When trigonal V<sub>5</sub>Mo (space group P-3m1, #164) (+1.2% equibiaxial strain in (0001)) is calculated with OFR2, the density of states within about 0.2 eV of the Fermi energy is 1.407 states/eV per atom and the average of the two in-plane principal stresses (tension taken as positive) is 1.502 GPa.
We ran SCAN+rVV10 on tetragonal FeNi<sub>3</sub>Al<sub>4</sub> (space group P4/mmm, #123) (+2.4% equibiaxial strain in (100)) and found that its density of states within about 0.2 eV of the Fermi energy is 0.569 states/eV per atom, its total energy per atom referenced to zero strain is 11.96 meV atom⁻¹ and its average of the two in-plane principal stresses (tension taken as positive) is 6.973 GPa.
We ran v2-sregTM on TiTe2 (space group P63mc) (+1.5% biaxial strain in the (0001) plane) and found that its density of states within about 0.2 eV of the Fermi energy is 0.478 states/eV per atom.
We ran rMS-RPBEl on cubic Sr<sub>3</sub>ZnO (space group Pm-3m, #221) and found that its density of states within about 0.2 eV of the Fermi energy is 0.825 states/eV per atom.
When FeCo2AlC (space group P4/mmm) (-2% biaxial strain in the (100) plane) is calculated with r2SCAN+SOC, the density of states within about 0.2 eV of the Fermi energy is 0.412 states/eV per atom, the maximum atom-resolved spin moment is 2.053 μB and the maximum absolute local orbital moment is 0.053 μB.
When orthorhombic NbWMoC<sub>3</sub> (space group Amm2, #38) is calculated with MS-B86bl, the density of states within about 0.2 eV of the Fermi energy is 0.490 states/eV per atom.
We ran PBEsol on SiC (space group P63/mmc) and found that its density of states within about 0.2 eV of the Fermi energy is 0.125 states/eV per atom and its total energy with respect to the P63mc structure is 707.3 meV atom⁻¹.
We ran AM05 on Sc4PAs3 (space group Cmmm) (-3% uniaxial strain along [010]) and found that its density of states within about 0.2 eV of the Fermi energy is 0.140 states/eV per atom.